Calculated properties

Q: What does r2SCAN meta-GGA give for the (001) surface of NaReO4 [I41/a] (8.7 Å film)?
A: The ⟨d_NN⟩ is 1.863 Å, the vertical distance between the film's topmost and bottommost nuclei is 7.816 Å and the separation of the closest pair of atoms is 1.731 Å.

Task: estimate the GGA-PBE result for Li2TaNbO6(11-20) [R-3, #148] (thickness t = 5.2 Å) (remark: doubtful: the cells may differ in a second way, such as a distortion that only some of them made, so their differences needn't come from the stated change).
Answer: ⟨d_NN⟩ 1.878 Å and separation of the closest pair of atoms 1.779 Å

Q: What does GGA-PBEsol give for a slab model of the (001) surface of HfO2 (~8 Å thick, outermost O replaced by Se)?
A: The ⟨d_NN⟩ is 2.155 Å, the thickness excluding van der Waals radii is 8.526 Å and the minimum distance d_min from a substitution site to any atom in the rest of the slab is 2.534 Å.

Q: What does r2SCAN meta-GGA give for LiPd2Sn(1 1 0) [Fm-3m, #225] (thickness t = 4.4 Å)?
A: The ⟨d_NN⟩ is 2.680 Å, the vertical distance between the film's topmost and bottommost nuclei is 2.922 Å and the separation of the closest pair of atoms is 2.672 Å.

Task: estimate the GGA-PBEsol result for AuIn2Sn2(0 1 0) [Fmm2, #42] (thickness t = 7.3 Å).
Answer: ⟨d_NN⟩ 3.017 Å, vertical distance between the film's topmost and bottommost nuclei 5.102 Å and separation of the closest pair of atoms 2.854 Å

Q: What does PBE+D3(BJ) give for a two-dimensional crystal of BiSbSTe2 [R3m, #160] (2L)?
A: The ⟨d_NN⟩ is 2.945 Å, the thickness excluding van der Waals radii is 16.75 Å and the avg. interlayer spacing is 9.508 Å.

Q: What does GGA-PBE give for the (11-20) surface of K2NaCl3 [P-3m1] (8.6 Å film)?
A: The ⟨d_NN⟩ is 2.914 Å, the vertical distance between the film's topmost and bottommost nuclei is 6.811 Å and the separation of the closest pair of atoms is 2.705 Å.

Task: estimate the GGA-PBEsol result for BaTe3(1 0 0) [P-42_1m, #113] (thickness t = 4.0 Å).
Answer: ⟨d_NN⟩ 3.132 Å, vertical distance between the film's topmost and bottommost nuclei 2.821 Å and separation of the closest pair of atoms 3.031 Å

Task: estimate the GGA-PBE result for MgCu2O3(1 0 0) [Pmmn, #59] (thickness t = 8.1 Å).
Answer: ⟨d_NN⟩ 1.902 Å, vertical distance between the film's topmost and bottommost nuclei 6.334 Å and separation of the closest pair of atoms 1.827 Å

Task: estimate the GGA-PBEsol result for the (11-20) surface of ZnSiN2 [R3m] (7.6 Å film).
Answer: ⟨d_NN⟩ 1.761 Å, vertical distance between the film's topmost and bottommost nuclei 6.834 Å and separation of the closest pair of atoms 1.639 Å

Q: What does GGA-PBEsol give for chalcopyrite CuGaSe2(1 1 0) (thickness t = 17.7 Å)?
A: The ⟨d_NN⟩ is 2.373 Å, the vertical distance between the film's topmost and bottommost nuclei is 16.48 Å and the separation of the closest pair of atoms is 2.303 Å.

Q: What does GGA-PBEsol give for Cs2BrCl(11-20) [R-3m, #166] (thickness t = 7.5 Å)?
A: The ⟨d_NN⟩ is 3.430 Å, the vertical distance between the film's topmost and bottommost nuclei is 5.065 Å and the separation of the closest pair of atoms is 3.386 Å.

Task: estimate the r2SCAN meta-GGA result for CoNiSi4(11-20) [R-3m, #166] (thickness t = 5.7 Å).
Answer: ⟨d_NN⟩ 2.291 Å, vertical distance between the film's topmost and bottommost nuclei 3.836 Å and separation of the closest pair of atoms 2.279 Å

Q: What does GGA-PBE give for ZrMoN2(11-20) [P-6m2, #187] (thickness t = 6.0 Å)?
A: The ⟨d_NN⟩ is 2.069 Å, the vertical distance between the film's topmost and bottommost nuclei is 4.648 Å and the separation of the closest pair of atoms is 1.988 Å.

Q: What does PBE+D3(BJ) give for a sheet of Cu2Bi2Al2S3Cl8 [P63/m] (2 layers)?
A: The ⟨d_NN⟩ is 2.237 Å, the thickness excluding van der Waals radii is 23.92 Å and the avg. interlayer spacing is 11.63 Å.

Q: What does r2SCAN meta-GGA give for Mg2Pb(10-10) [P-3m1, #164] (thickness t = 5.9 Å)?
A: The ⟨d_NN⟩ is 2.958 Å, the vertical distance between the film's topmost and bottommost nuclei is 3.428 Å and the separation of the closest pair of atoms is 2.953 Å.